At the r²SCAN level, Pd2RhSn intermetallic (space group I-4m2) shows a real permittivity ε′ at 633 nm of -3.0 and an ε_2 at 633 nm of 20.